{"compound": "amorphous Al2O3 with 7.2 OH per nm²", "system": "reaction FC6H4NH2 → C6H5FN* + H* (by N-H scission), 1.11 nm² cell", "method": "optB88-vdW//r2SCAN+rVV10", "remark": "not checked against measurements; one patch of a glass that a learned potential made; the slab has a lower form", "ΔE_rxn (separated reactants → adsorbed products) [eV]": -0.64}